First-principles data

Compound  Space group  Case  Functional  Shear modulus (Hill average) [GPa]  Young's modulus (Hill average) [GPa]  Elastic constant C11 [GPa]  Elastic constant C12 [GPa]  Elastic constant C13 [GPa]
CuCd2ScTe4  I-42m  on the lattice of CuCd2GaTe4  PBEsol  8.55  24.44  64.66  54.81  53.18